{"compound": "Mo₃Al₈", "space_group": "#12", "system": "neutral V_Mo (11-fold site), simulation box of 33 atoms", "method": "PBEsol", "density of states within about 0.4 eV of the Fermi level [states/eV per atom]": 0.288}
{"compound": "HfNbGe₂O₈", "space_group": "#89", "method": "PBEsol", "volume [Å³ per atom]": 10.0}